DFT results

| Compound | Space group | Case | Theory | Remark | net spin magnetization summed over all N sites [electrons] | net spin magnetization summed over all O sites [electrons] | net spin magnetization summed over all P sites [electrons] | net spin magnetization summed over all Si sites [electrons] |
|---|---|---|---|---|---|---|---|---|
| Si2N2O | Cmc21 | P on Si's site, charge -2, spin 1/2, about C1 symmetry | DD-PBE0 on HSE06 geometries | this charge is never the stable one | 0.21 | 0.08 | 0.67 | 0.04 |